Calculated properties

Q: What does DFT (r2SCAN) give for triclinic Fe2S4Y (P-1)?
A: The net magnetization is 0.0 μ_B/atom.

Q: What does r2SCAN+rVV10 give for RbBi2IF6 (C2/m)?
A: The net magnetization is 0.0 μ_B/atom.

Q: What does DFT (r2SCAN) give for monoclinic I5PdRb2 (C2/m)?
A: The net magnetization is 0.0 μ_B/atom.

Q: What does DFT (PBE) give for Pu5Ru3 (I4/mcm)?
A: The net magnetization is 3.2 μ_B/atom.

Task: estimate the DFT (r2SCAN) result for orthorhombic NdZn (Cmcm) (remark: 4f moments left out).
Answer: net magnetization 0.0 μ_B/atom

Q: What does r2SCAN+rVV10 give for AgInI2 (I4/mcm)?
A: The net magnetization is 0.0 μ_B/atom.

Task: estimate the r2SCAN+rVV10 result for monoclinic Cl8O2Se4Te3W2 (Cc).
Answer: net magnetization 0.0 μ_B/atom

Task: estimate the DFT (PBE) result for hexagonal BiRbSn (P63mc).
Answer: net magnetization 0.0 μ_B/atom

Q: What does DFT (PBE) give for La2O2(CO3) (Cmcm)?
A: The net magnetization is 0.0 μ_B/atom.

Task: estimate the r2SCAN+rVV10 result for monoclinic Au2I6Tc (C2/m).
Answer: net magnetization 0.0 μ_B/atom

Task: estimate the r2SCAN+rVV10 result for rhombohedral As2Li4Lu (R-3m).
Answer: net magnetization 0.0 μ_B/atom

Task: estimate the hybrid DFT (HSE06) result for Ba2TiO4 (P21/c).
Answer: net magnetization 0.0 μ_B/atom

Task: estimate the DFT (PBE) result for NaH4F5 (I41/a).
Answer: net magnetization 0.0 μ_B/atom

Task: estimate the r2SCAN+rVV10 result for LiAg3VO4 (C2/m).
Answer: net magnetization 0.0 μ_B/atom

Task: estimate the DFT (PBE) result for orthorhombic B2MgNiRu (F222).
Answer: net magnetization 0.0 μ_B/atom

Task: estimate the r2SCAN+rVV10 result for orthorhombic F6SnZr (Cmme).
Answer: net magnetization 0.0 μ_B/atom

Task: estimate the DFT (r2SCAN) result for monoclinic C2MgO4 (P21/c).
Answer: net magnetization 0.0 μ_B/atom

Task: estimate the hybrid DFT (HSE06) result for orthorhombic AgLu2NbO6 (Pnnm).
Answer: net magnetization 0.0 μ_B/atom

Q: What does r2SCAN+U give for orthorhombic In3Li3Mn2O8 (C222)?
A: The net magnetization is 0.0 μ_B/atom.

Q: What does r2SCAN+rVV10 give for orthorhombic Ag2RaSnTe4 (C2221)?
A: The net magnetization is 0.0 μ_B/atom.

Task: estimate the DFT (PBE) result for rhombohedral Ce2Fe15Ga2 (R-3m).
Answer: net magnetization 1.5 μ_B/atom

Task: estimate the DFT (r2SCAN) result for YFe4Al8 (I4/mmm).
Answer: net magnetization 0.5 μ_B/atom

Task: estimate the DFT (r2SCAN) result for rhombohedral IrLi6O6 (R-3).
Answer: net magnetization 0.0 μ_B/atom

Q: What does r2SCAN+U give for orthorhombic Fe2Na5O8 (Cmm2)?
A: The net magnetization is 0.0 μ_B/atom.

Q: What does DFT (r2SCAN) give for NaSiH3 (Pnma)?
A: The net magnetization is 0.0 μ_B/atom.

Q: What does DFT (r2SCAN) give for monoclinic FeO4Ra2 (C2/m)?
A: The net magnetization is 0.0 μ_B/atom.

Task: estimate the r2SCAN+U result for monoclinic BrFeI (Cm).
Answer: net magnetization 0.0 μ_B/atom

Task: estimate the r2SCAN+rVV10 result for monoclinic O30S20Si16Sn9 (C2).
Answer: net magnetization 0.0 μ_B/atom

Q: What does DFT (r2SCAN) give for monoclinic Ca2HgO6Te (P21/c)?
A: The net magnetization is 0.0 μ_B/atom.

Task: estimate the r2SCAN+U result for monoclinic CoFeO5V (C2/m).
Answer: net magnetization 0.0 μ_B/atom

Task: estimate the DFT (PBE) result for orthorhombic NbPZr (Pnma).
Answer: net magnetization 0.0 μ_B/atom

Task: estimate the r2SCAN+rVV10 result for CsRbKTe3 (Amm2).
Answer: net magnetization 0.0 μ_B/atom